* non-crystalline Al<sub>2</sub>O<sub>3</sub> with 7.2 surface OH groups per square nanometer, reaction O-H* + MoO2Cl2 → O-MoO2Cl* + HCl at a full inhibitor layer of butylamine (bound by BuNH2 + OH* → C4H10N* + H2O; 3.6 per nm²), A = 1.11 nm² per cell: ωB97M-V//r2SCAN+rVV10 (remark: not checked against measurements; an unconfirmed saddle; one patch of a glass that a learned potential made; the slab has a lower form) apparent activation energy relative to the separated reactants -0.17 eV, energy barrier with respect to the adsorbed state 0.86 eV
* non-crystalline SiO<sub>2</sub> with 4.1 surface OH groups per square nanometer, reaction O-H* + MoO2Br2 → O-MoO2Br* + HBr at a full inhibitor layer of (dimethylamino)trimethylsilane (bound by SiMe3(NMe2) + H* → SiC3H9* + C2H7N; 2.8 per nm²), less one molecule per cell,, A = 1.45 nm² per cell: optB88-vdW//r2SCAN+rVV10 (remark: not checked against measurements; one patch of a glass that a learned potential made; the slab has a lower form) apparent activation energy relative to the separated reactants 0.17 eV, energy barrier with respect to the adsorbed state 0.86 eV, shift of the transition-state energy by the inhibitor, inhibited less uninhibited surface, each at its best site 0.16 eV, energy of the adsorbed products relative to the separated reactants -0.32 eV, reaction energy from the separated reactants to the separated products 0.09 eV
* non-crystalline HfO<sub>2</sub> with 6.7 surface OH groups per square nanometer, reaction O-[C5H13O2Si]* + HfCp(NMe2)3 → O-Hf(C5H5)(NMe2)2* + [C5H13O2Si]NMe2* (HfCp(NMe2)3 = (cyclopentadienyl)tris(dimethylamido)hafnium) at a full inhibitor layer of trimethoxy(propyl)silane (bound by Si(nPr)(OMe)3 + H* → SiC5H13O2* + CH4O; 2.5 per nm²), less one molecule per cell,, A = 1.19 nm² per cell: r2SCAN+rVV10 (remark: not checked against measurements; a higher saddle may lie on the way; an unconfirmed saddle; one patch of a glass that a learned potential made) apparent activation energy relative to the separated reactants 1.01 eV, energy barrier with respect to the adsorbed state 2.07 eV
* fluorosilicate glass (SiOF) with 7% F (modelled as Si36F8O68), reaction Si-F + HBr → Si-Br + HF of one molecule with one Si-F bond, at one 1.59 Å bond picked for a low transition state, with the attacked Si bonded to 1 F and 3 O, and the leaving F to 1 Si: r2SCAN on r2SCAN+rVV10 geometries (remark: barely checked against measurements; the glass is a bond-switching model; probably about 0.2 eV too low, to judge by coupled cluster on molecules) barrier height ΔE‡ relative to the infinitely separated molecule and glass 1.72 eV, barrier to reaction from the molecule's energetically most favourable state beside the bond 1.66 eV
* amorphous Si3N4 with 4.3 NH2 and 4.3 NH per nm², reaction N-H* + Hf(MeCp)2Me(OMe) → N-Hf(MeCp)2Me* + MeOH (Hf(MeCp)2Me(OMe) = methoxo(methyl)bis(methylcyclopentadienyl)hafnium) at a full inhibitor layer of acetylacetone (enol) (bound by Hacac + NH2* → C5H7O2* + NH3; 3.4 per nm²), 1.16 nm² cell: rev-vdW-DF2//r2SCAN+rVV10 (remark: not checked against measurements; from a constrained structure, not a true saddle; its edge-sharing tetrahedra may be unusually reactive; one patch of a glass that a learned potential made; the slab has a lower form) apparent activation energy relative to the separated reactants 7.92 eV, energy barrier with respect to the adsorbed state 8.64 eV, shift of the transition-state energy by the inhibitor, inhibited less uninhibited surface, each at its best site 7.84 eV
* bare Cu(111), reaction [C4H9S]* + Hf(NO3)4 → NO3* + [C4H9S]Hf(NO3)3 at a full inhibitor layer of butanethiol (bound by BuSH → C4H9S* + ½ H2; 6.1 per nm²), less one molecule per cell,, 1.48 nm² cell: rev-vdW-DF2//r2SCAN+rVV10 (remark: not checked against measurements; from a constrained structure, not a true saddle; the products lie above the transition state) apparent activation energy relative to the separated reactants 1.71 eV
* clean (110) facet of W, reaction Zr(NMe2)4 → Zr(NMe2)3* + NMe2* (Zr(NMe2)4 = tetrakis(dimethylamido)zirconium) at a full inhibitor layer of butanethiol (bound by BuSH → C4H9* + S* + ½ H2; 2.7 per nm²), A = 1.48 nm² per cell: r2SCAN+rVV10 (remark: not checked against measurements; from a constrained structure, not a true saddle; the inhibitors move aside, over an unknown barrier; the top may be a constrained point on the way into the layer) apparent activation energy relative to the separated reactants 0.26 eV, energy barrier with respect to the adsorbed state 0.82 eV, shift of the transition-state energy by the inhibitor, inhibited less uninhibited surface, each at its best site 3.97 eV
* methylated silica glass (SiCOH) with three Si atoms for every two methyl groups (simulation cell Si<sub>27</sub>C<sub>18</sub>O<sub>45</sub>H<sub>54</sub>), reaction Si-O + HF → Si-F + H-O of one molecule with one Si-O bond, attack on Si bonded to 4 O, cleaving one typical 1.61 Å bond to O that bridges 2 Si at 145°: PBE0-D3(BJ) on r2SCAN+rVV10 geometries (remark: barely checked against measurements; the glass is a bond-switching model; probably about 0.2 eV too low, to judge by coupled cluster on molecules; the highest of 2 saddles) barrier height ΔE‡ relative to the infinitely separated molecule and glass 1.04 eV, barrier to reaction from the molecule's energetically most favourable state beside the bond 1.46 eV
* amorphous SiOCN (hydrogen content 11 at.%, cell composition Si<sub>40</sub>O<sub>40</sub>N<sub>18</sub>C<sub>10</sub>H<sub>14</sub>), reaction Si-N + NH3 → Si-NH2 + H-N of one molecule with one Si-N bond, single site picked for low TS energy, d(Si–N) = 1.8 Å, attacked Si coordination 1 O + 2 N + 1 C, leaving N coordination 3 Si, ∠Si–N–Si = 111° and 131° from that bond: rev-vdW-DF2 on r2SCAN+rVV10 geometries (remark: barely checked against measurements; the glass is a bond-switching model; probably about 0.2 eV too low, to judge by coupled cluster on molecules) barrier height ΔE‡ relative to the infinitely separated molecule and glass 0.48 eV
* glassy Ta<sub>2</sub>O<sub>5</sub>, reaction Ta-O + NH3 → Ta-NH2 + H-O of one molecule with one Ta-O bond, lowest-lying among such bonds considered: PBE0-D3(BJ) on r2SCAN+rVV10 geometries (remark: barely checked against measurements; a learned potential made the glass; probably about 0.2 eV too low, to judge by coupled cluster on molecules; the search is unsure in glasses with a metal; the attacked bond doesn't fully break; includes a lasting rearrangement of the glass; a higher saddle may lie on the way) barrier height ΔE‡ relative to the infinitely separated molecule and glass -0.02 eV
* phosphorus-doped oxide (PSG) with 1 P per 8 Si (Si<sub>32</sub>P<sub>4</sub>O<sub>74</sub> cell), reaction Si-O + H2O → Si-OH + H-O of one molecule with one Si-O bond, attack on Si bonded to 4 O, cleaving one typical 1.62 Å bond to O that bridges 2 Si at 148°: r2SCAN+rVV10 (remark: barely checked against measurements; the glass is a bond-switching model; probably about 0.2 eV too low, to judge by coupled cluster on molecules) barrier height ΔE‡ relative to the infinitely separated molecule and glass 1.44 eV, barrier to reaction from the molecule's energetically most favourable state beside the bond 1.70 eV
* hydrogenated amorphous silicon carbonitride (a-SiCN:H, 39 at.% H, Si<sub>36</sub>N<sub>22</sub>C<sub>28</sub>H<sub>54</sub> cell), reaction Si-C + HCl → Si-Cl + H-C of one molecule with one Si-C bond, lowest-lying among such bonds considered: r2SCAN+rVV10 (remark: barely checked against measurements; the glass is a bond-switching model; probably about 0.2 eV too low, to judge by coupled cluster on molecules; the molecule may have easier ways to react) barrier height ΔE‡ relative to the infinitely separated molecule and glass -0.07 eV